DFT results

Task: estimate the rev-vdW-DF2 result for MoNCl3* → MoCl3* + N* on the Mo/N-terminated β-Mo2N(001) surface (remark: a lower path, on which other bonds change too, may exist; a much lower path may exist).
Answer: breaking Mo-N bond distance at the TS 2.75 Å, imaginary frequency of the transition state (magnitude, rigid slab) 66 cm-1, q_ads(TS), net Bader charge -1.84 e and E_ZPE(TS) − E_ZPE(IS) -0.05 eV

Q: What does rev-vdW-DF2 give for the reaction Mo((CH3)3CN)2(N(CH3)2)2* → Mo((CH3)3CN)(N(CH3)2)2* + (CH3)3CN* on Mo(110) precovered with 9.1 H per nm² (1.75 nm² surface supercell)?
A: The breaking Mo-N bond distance at the TS is 3.52 Å, the imaginary frequency of the transition state (magnitude, rigid slab) is 109 cm-1, the q_ads(TS), net Bader charge is -1.49 e and the E_ZPE(TS) − E_ZPE(IS) is -0.02 eV.